Calculated properties

We ran HSE06 on tetragonal Ag<sub>2</sub>CuSbSe<sub>4</sub> (space group I-42m, tetragonal) (remark: doubtful) and found that its computed energy gap is 0.32 eV.